Calculated properties

Task: estimate the r²SCAN result for the neutral Zr vacancy (VZr) (site 3 of 3) in ordered Hf<sub>0.25</sub>Zr<sub>0.75</sub>P [P3m1] (32-atom cell).
Answer: near-Fermi-level density of states (DOS, window half-width ≈ 0.4 eV) 0.342 states/eV per atom

Q: What does r²SCAN give for a P-for-Se substitution (PSe) (4-fold site) in Bi<sub>5</sub>Se<sub>8</sub> (bismuth selenide) [F-43m] (12.5% P) (remark: doubtful: the average over energy may be far from the value at the Fermi level itself, and can even change the other way)?
A: The near-Fermi-level density of states (DOS, window half-width ≈ 0.4 eV) is 0.427 states/eV per atom.

Q: What does GGA-PBEsol give for a neutral Sc vacancy (8-fold site) in Mg5Sc3 [Cmmm] (32-atom cell)?
A: The near-Fermi-level density of states (DOS, window half-width ≈ 0.4 eV) is 0.929 states/eV per atom.

Q: What does r2SCAN-L give for the Ti-Nb compound TiNb<sub>4</sub> [I4/m]?
A: The near-Fermi-level density of states (DOS, window half-width ≈ 0.4 eV) is 1.491 states/eV per atom.

Task: estimate the r2SCAN+rVV10 result for a neutral Cu vacancy in CuNi3Sn2Sb [Cm] (35-atom cell).
Answer: near-Fermi-level density of states (DOS, window half-width ≈ 0.4 eV) 0.447 states/eV per atom

Q: What does mBEEF give for the Ti-Mn-Co compound Ti<sub>4</sub>MnCo [P2/m]?
A: The near-Fermi-level density of states (DOS, window half-width ≈ 0.4 eV) is 1.089 states/eV per atom.

Q: What does BEEF-vdW give for Cl substituting for F (site 2 of 3) in Pd2F5 [P-1] (1 in 20)?
A: The near-Fermi-level density of states (DOS, window half-width ≈ 0.4 eV) is 0.493 states/eV per atom.

Q: What does r²SCAN give for Lu substituting for Sc (site 2 of 2) in Sc4ZnC2Bi [P-6m2] (1 in 16)?
A: The near-Fermi-level density of states (DOS, window half-width ≈ 0.4 eV) is 0.507 states/eV per atom.

Task: estimate the GGA-PBEsol result for Mg<sub>2</sub>OsRuO<sub>8</sub> (magnesium osmium ruthenium oxide) [P2].
Answer: near-Fermi-level density of states (DOS, window half-width ≈ 0.4 eV) 0.496 states/eV per atom, spin polarisation near the Fermi level -0.36 %, largest on-site spin moment 0.777 Bohr magnetons and energy of mixing ΔE<sub>mix</sub> (reference states: MgRuO<sub>4</sub> and MgOsO<sub>4</sub>, both in space group P2/c) -19.06 meV per atom

Task: estimate the OFR2 result for an In-for-Sn substitution (InSn) in NiSnSb (nickel tin antimonide) [R-3m] (12.5% In).
Answer: near-Fermi-level density of states (DOS, window half-width ≈ 0.4 eV) 0.494 states/eV per atom

Q: What does GGA-PBEsol give for the Mg-Pt-Pd compound Mg<sub>2</sub>PtPd [Cmmm]?
A: The near-Fermi-level density of states (DOS, window half-width ≈ 0.4 eV) is 0.236 states/eV per atom.

Task: estimate the r²SCAN result for a neutral Bi-on-Co antisite in La2CoZnBi [P4/mmm] (30-atom cell).
Answer: near-Fermi-level density of states (DOS, window half-width ≈ 0.4 eV) 0.367 states/eV per atom